With HSE, we obtain for monoclinic TiHfSe6 (space group Pm) a computed Eg^dir of 1.02 eV.

With HSEsol, we obtain for tetragonal HgRb2F4 (space group I4/mmm) a computed Eg^dir of 5.22 eV, a ρ of 5.28 g cm⁻³ and an energy above the convex hull of competing phases of 7 meV per atom.

With HSE, we obtain for cubic GaPdHfLi (space group F-43m) a computed Eg^dir of 1.82 eV and a ρ of 9.76 g cm⁻³.

Calculations on rhombohedral PtCs3I (space group R3c) with HSE yield a computed Eg^dir of 1.74 eV.